Computed values

compound	symmetry	method	m_e* [m_0]
GaBP2	R3m	DFT-PBEsol	0.31
Cs2SnBr3ClI2	Fmm2	DFT-r2SCAN	0.38
rhombohedral LiTaSe3	R3c, rhombohedral	DFT-r2SCAN	0.45
triclinic Ag4Ti2S2Te3Se	P1, triclinic	DFT-r2SCAN	0.71
rhombohedral CsIrO2	R-3m, rhombohedral	DFT-PBEsol	0.80
rhombohedral CsIBr2	R-3m, rhombohedral	MS1	1.01
Cs2CaS2O8	R-3m	DFT-PBEsol	0.51
rhombohedral Al3B4N7	R3m, rhombohedral	PBEsol+D3(BJ)	0.42